First-principles data

- ZrPd₆Ga (P4/mmm): r2SCAN+SOC mean density of states in a window of roughly ±0.4 eV centred on EF 0.393 states/eV per atom